DFT results

We ran DFT (PBEsol) on InAu2Sb3 in P3m1, trigonal (at p = 1.5 GPa) and found that its density of states within about 0.2 eV of the Fermi energy is 0.498 states/eV per atom.